crystal	case	functional	remark	per-bond log10 TST rate (rate in s⁻¹) for 1 M etchant at T = 80 °C	per-bond log10 TST rate (rate in s⁻¹) for 1 M etchant at T = 160 °C
cleavage of the Si–O bond by H3PO4 in water for the Si(OH)2F-OSiH3 cluster model of SiO2	without additional explicit water molecules, etchant 1 mol L⁻¹, associative route	PBE0-D3(BJ)/SMD//B3LYP-D4	this method missed its lab check; the change with temperature is unreliable	3.0	3.1